We ran r2SCAN shifted to the HSE06 gap on Cu1 Ge1 O5 Sb1 [No. 15] and found that its refractive index along the b axis at 589 nm is 1.48, its RI at 589 nm (4° from the c axis) is 1.69 and its refractive index at 589 nm nearly parallel to a* is 2.00.
When tin-119 Mössbauer spectra of Ta-Ru-Pd-Sn compound Ta2RuPdSn2 [No. 122] is calculated with r2SCAN meta-GGA, the isomeric shift of Sn referred to CaSnO3 or SnO2 is 1.41 mm/s, the quadrupolar splitting for Sn is 0.34 mm/s, the electric field gradient Vzz at Sn is -3.73 ×10²¹ V/m² and the asymmetry parameter η of the Sn EFG tensor is 0.84.
When the Hf-Ni-Ga compound Hf4NiGa [No. 97] is calculated with r2SCAN meta-GGA, the reflectance trough wavelength is 480 nm and the R_min at the reflectivity dip is 48 %.
We ran r2SCAN meta-GGA on the nickel gold germanide Ni4Au2Ge7 [No. 12] and found that its mean atomic volume is 16 A^3/atom.
When the tantalum niobium germanide Ta2NbGe [No. 63] is calculated with r2SCAN meta-GGA, the Ta 5d partial density of states at the Fermi level per eV per Ta atom is 0.56, the Nb 4d partial density of states at the Fermi level per eV per Nb atom is 0.52, the Ge 4s partial density of states at the Fermi level per eV per Ge atom is 0.008 and the Ge 4p partial density of states at the Fermi level per eV per Ge atom is 0.060.
When the silver gold tantalum sulfide AgAuTa2S4 [No. 164] is calculated with r2SCAN meta-GGA, the mean Bader effective charge QB of Ag is 0.31 e, the mean Bader effective charge QB of Au is 0.17 e, the mean Bader effective charge QB of Ta is 1.64 e and the mean Bader effective charge QB of S is -0.94 e.
We ran r2SCAN meta-GGA on UNi2Ge2 [I4/mmm] and found that its ε1 at 633 nm is -0.42 and its ε2 at 633 nm is 15.
When the Ba-Sc-Pt-Ga compound BaScPt2Ga2 [No. 164] is calculated with r2SCAN meta-GGA (remark: metallic, and in good metals electrons carry most of the heat), the B/G ratio is 3.49, the longitudinal sound velocity vL is 3.58 km/s, the transverse sound velocity is 1.63 km/s, the mean sound speed is 1.84 km/s, the ΘD is 196 K and the minimum lattice contribution to the thermal conductivity is 0.49 W/mK.
When the bismuth gallium oxide Bi5Ga2O12 [No. 12] is calculated with HSE06 hybrid DFT, the size of the largest magnetic moment inside any oxygen atomic sphere is 0.11 μB.
When the lanthanum bismuth oxide LaBi5O9 [No. 8] is calculated with r2SCAN+rVV10, the mean Bader effective charge QB of La is 2.18 e, the mean Bader effective charge QB of Bi is 1.86 e and the mean Bader effective charge QB of O is -1.28 e.
We ran r2SCAN+rVV10 on the lanthanum chromium carbide LaCrC [No. 129] and found that its mean Bader atomic volume of lanthanum is 29.1 Å^3, its mean Bader atomic volume of chromium is 9.5 Å^3 and its mean Bader atomic volume of carbon is 14.2 Å^3.
We ran r2SCAN meta-GGA on the nickel indium nitride Ni4In2N [No. 139] and found that its electric field gradient Vzz at In is -1.80 ×10²¹ V/m², its asymmetry parameter η of the In EFG tensor is 0.00, its magnitude of CQ(In) is 33.6 MHz, its highest nuclear quadrupole resonance frequency of indium is 5.59 MHz, its electric field gradient Vzz at N is 1.03 ×10²¹ V/m² and its asymmetry parameter η of the N EFG tensor is 0.00.
When PdPt2Te2 [P-1] is calculated with r2SCAN meta-GGA, the plasma frequency is 3.81 eV, the vF,rms is 5.43 ×10⁵ m/s, the bulk resistivity × electron mean free path is 19.5 ×10⁻¹⁶ Ω m², the lowest plasma frequency ωp is 3.63 eV, the Drude plasma energy (maximum over directions) is 3.97 eV and the best-axis ρλ is 18.2 ×10⁻¹⁶ Ω m².
We ran r2SCAN meta-GGA on PdCu2Au2Zn2 [C2/m] and found that its reflectance at a wavelength of 450 nm is 51 %, its reflectance at a wavelength of 550 nm is 64 %, its reflectance at a wavelength of 633 nm is 75 % and its reflectance at a wavelength of 650 nm is 77 %.
We ran r2SCAN meta-GGA on the Ti-Ni-Ir compound Ti4NiIr [No. 123] and found that its unscreened Drude plasma frequency ħω_p is 3.93 eV, its minimum Drude plasma frequency over polarization directions is 2.79 eV, its lowest-energy plasmon is 14.78 eV, its percentage of solar radiation absorbed by an opaque slab is 41 %, its light transmittance τv of a 10 nm layer is 16 % and its energy width ΔE of the hyperbolic window is 0.00 eV.
When the rhodium palladium antimonide Rh2PdSb [No. 139] is calculated with r2SCAN meta-GGA, the DOS at the Fermi level is 0.88 per eV per atom.
We ran r2SCAN+rVV10 on the platinum fluoride PtF4 [No. 13] and found that its computed min. direct gap (incl. SOC) is 2.06 eV.
We ran r2SCAN meta-GGA on the cobalt chromium sulfide Co3CrS4 [No. 215] and found that its TCW is -1070 K.
When Zr6CrSb2 [P-62m] is calculated with r2SCAN meta-GGA, the mean Bader atomic volume of zirconium is 18.5 Å^3, the mean Bader atomic volume of chromium is 23.5 Å^3 and the mean Bader atomic volume of antimony is 31.4 Å^3.
We ran r2SCAN shifted to the HSE06 gap with spin–orbit coupling on the cesium bismuth cadmium bromide CsBiCdBr6 [No. 149] and found that its ordinary refractive index at 589 nm is 2.07 and its refractive index along the c axis at 589 nm is 2.03.
When the thallium plutonium sulfide Tl4PuS4 [No. 12] is calculated with r2SCAN+rVV10, the energy above hull (E_hull) is 0.0 meV atom⁻¹, the E_coh is 3.76 eV atom⁻¹, the mass per unit volume is 7.97 g/cm3 and the spin-orbit-corrected formation energy per atom is -0.887 eV atom⁻¹.
We ran r2SCAN meta-GGA on the Yb-Co compound YbCo3 [No. 166] and found that its shortest Co–Co bond length is 2.37 Å and its shortest Yb–Co distance is 2.90 Å.
When As1 Ni2 O6 Zn1 [No. 1] is calculated with r2SCAN+U, the elastic constant C45 is 1.5 GPa, the elastic constant C46 is -3.7 GPa and the elastic constant C56 is 18.8 GPa.
We ran r2SCAN+rVV10 on Cl8 Cu1 Rb1 Sb2 [No. 2] and found that its electric field gradient Vzz at Rb is -2.47 ×10²¹ V/m², its asymmetry parameter η of the Rb EFG tensor is 0.82, its magnitude of CQ(Rb) is 7.96 MHz, its highest nuclear quadrupole resonance frequency of rubidium is 4.40 MHz, its electric field gradient Vzz at Cu is -8.72 ×10²¹ V/m² and its asymmetry parameter η of the Cu EFG tensor is 0.33.
When La2 Mg1 Mn1 O8 Sr2 [No. 12] is calculated with r2SCAN+U shifted to the HSE06 gap, the long-wavelength index of refraction is 2.10, the optical dielectric constant is 4.42, the refractive index at 589 nm is 2.18, the Δn (long-wavelength limit) is 0.051, the optical anisotropy Δn (589 nm) is 0.053 and the photon energy hν at the 1 per micron onset of direct absorption is 2.85 eV.
When the thallium zinc indium chloride TlZnInCl4 [No. 11] is calculated with r2SCAN+rVV10, the mean atomic volume is 28 A^3/atom.
When Bi2CmO4Br [No. 123] is calculated with r2SCAN meta-GGA, the electron effective mass in the ab plane is 0.22 m₀ and the me* along c is 0.54 m₀.
We ran r2SCAN meta-GGA on antiperovskite Sc3InC [No. 221] and found that its reflectance at a wavelength of 450 nm is 56 %, its reflectance at a wavelength of 550 nm is 47 %, its reflectance at a wavelength of 633 nm is 42 % and its reflectance at a wavelength of 650 nm is 42 %.
We ran r2SCAN+rVV10 on the sodium uranium tin selenide Na2USnSe4 [No. 10] and found that its computed band-gap energy is 0.7 eV.
When C14H10Cl2Fe2O4Si [No. 15] is calculated with r2SCAN+rVV10, the mean Bader atomic volume of iron is 10.2 Å^3, the mean Bader atomic volume of hydrogen is 6.2 Å^3, the mean Bader atomic volume of silicon is 10.7 Å^3, the mean Bader atomic volume of carbon is 10.4 Å^3, the mean Bader atomic volume of oxygen is 19.4 Å^3 and the mean Bader atomic volume of chlorine is 33.0 Å^3.
When the Sc-Fe-Ir compound Sc6Fe2Ir [No. 71] is calculated with r2SCAN meta-GGA, the computed band gap with SOC is 0.00 eV.
We ran r2SCAN meta-GGA on Ra2InO3Cl [P4/nmm] and found that its mean Bader effective charge QB of Ra is 1.59 e, its mean Bader effective charge QB of In is 1.83 e, its mean Bader effective charge QB of O is -1.40 e and its mean Bader effective charge QB of Cl is -0.82 e.